Simulation summary

ScSbO4 in C2/m
functional: HSE06
ΔHf: -2.35 eV atom⁻¹